At the DFT-HSE06 level, CuCdCl4·4H2O (P-1) shows a computed energy band gap of 3.56 eV.

According to r2SCAN+U+rVV10, TlMnInCl4 (P21/m) has an occupied In 5s band centre relative to the VBM of -1.79 eV, an In 5p electron count per atom (filled states) of 0.7, a Cl 3p electron count per atom (filled states) of 5.5 and an occupied Cl 3p band centre relative to the VBM of -2.53 eV.

At the DFT-r2SCAN level, Al1 Ba3 In3 (#12) shows a mean Bader effective charge QB of Ba of 1.15 e, a mean Bader effective charge QB of In of -1.10 e and a mean Bader effective charge QB of Al of -0.14 e.

According to DFT-r2SCAN, Ba9 N2 Sn3 (#164) has a N(EF) including spin-orbit coupling of 0.19 per eV per atom.

At the r2SCAN+U level, Fe3O2F4 (C2/m) shows a magnetization M of 0.11 μB/atom.

According to DFT-r2SCAN, P4 Pd1 Si4 (#1) has a real part ε1 of the complex permittivity for 633 nm light of 16 and an imaginary part of the relative permittivity at 633 nm of 10.

At the DFT-r2SCAN level, K3NpO4 (P2/c) shows a magnetic polarization J of 0.16 T.

At the DFT-r2SCAN level, Ca5Ag2Zn (I4/mcm) shows an ε2 at 3 eV excluding the intraband (Drude) term of 2.3 and an ε2 at 5 eV excluding the intraband (Drude) term of 3.4.

According to DFT-r2SCAN, B6 Ti2 V3 (#65) has an intensity reflection coefficient at 450 nm of 48 %, an intensity reflection coefficient at 550 nm of 49 %, an intensity reflection coefficient at 633 nm of 51 % and an intensity reflection coefficient at 650 nm of 51 %.

At the DFT-HSE06 level, Ba1 O6 Ru1 Ti1 (#149) shows a computed direct band gap of 1.61 eV.

According to r2SCAN+U+rVV10, Br4 H1 V1 (#15) has a magnetic polarization J of 0.14 T.

According to r2SCAN shifted to the HSE06 gap, Fr1 Ga1 O8 Se2 (#12) has a refractive index n along [100] at λ = 589 nm of 1.70, a refractive index for 589 nm light polarised parallel to the b-axis of 1.70 and a refractive index at 589 nm normal to the ab plane of 1.73.

At the DFT-r2SCAN level, B2 Mo1 Ti2 (#127) shows an elastic shear modulus of 163 GPa, a Young's modulus of 395 GPa, a ν of 0.21, a mass per unit volume of 6.19 g/cm^3, a bulk modulus of elasticity of 228 GPa and a universal anisotropy factor AU of 0.02.

At the DFT-r2SCAN level, C2 Ca1 (#166) shows a me* (∥ ab) of 0.74 m_0 and an electron mass parallel to the c-axis of 1.1 m_0.

At the DFT-r2SCAN level, La2 O7 Sb1 Tl1 (#74) shows a dNN(Sb–O) of 1.99 angstrom, a dNN(Tl–O) of 2.20 angstrom and a dNN(La–O) of 2.32 angstrom.

At the DFT-r2SCAN level, Fe14 Ir1 Ru1 (#65) shows a N(EF) including spin-orbit coupling of 0.67 per eV per atom and a spin-orbit-corrected cohesive energy E_coh of 4.85 eV atom⁻¹.

At the r2SCAN+rVV10 level, Cl6 K1 Li2 Sb1 (#148) shows an E_above_hull of 41 meV/atom, a cohesive energy (E_coh) of 3.21 eV atom⁻¹, a mass per unit volume of 2.37 g/cm^3 and a ΔEf with SOC of -1.719 eV atom⁻¹.

At the r2SCAN+U+rVV10 level, I8 Mn2 Pb1 Rb1 (#147) shows a magnetic polarization J of 0.21 T and a spin polarization P at the Fermi energy of 100 %.

According to r2SCAN+rVV10, LiClO₄·3H₂O (#186) has an ab-plane hole mass of 31 m_0 and a c-axis hole effective mass of 7.0 m_0.

At the r2SCAN+U level, As6 Ni17 O32 (#10) shows a dNN(As–O) of 1.68 angstrom and a dNN(Ni–O) of 1.98 angstrom.

At the DFT-r2SCAN level, Hf6 Ir1 Te2 (#189) shows a ρλ along the worst axis of 69.3 ×10⁻¹⁶ Ω m².

At the r2SCAN+SOC level, Al2 Br8 Zn1 (#12) shows a spin splitting of the valence band of 0.00 meV, a spin-splitting parameter α of the valence band of 0.00 eV Å, a spin splitting ΔCB of 0.00 meV and a SOC-induced spin-splitting parameter α (conduction band) of 0.00 eV Å.

According to r2SCAN+rVV10, Ba1 Cd1 Sb2 (#139) has an orbital-resolved DOS at EF for Ba 5d (eV⁻¹ per Ba atom) of 0.18, an orbital-resolved DOS at EF for Cd 4d (eV⁻¹ per Cd atom) of 0.001, an orbital-resolved DOS at EF for Sb 5s (eV⁻¹ per Sb atom) of 0.008 and an orbital-resolved DOS at EF for Sb 5p (eV⁻¹ per Sb atom) of 0.20.

At the r2SCAN+rVV10 level, Ho6FeSb2 (P-62m) shows an ε2 at 3 eV excluding the intraband (Drude) term of 12 and an ε2 at 5 eV excluding the intraband (Drude) term of 8.4.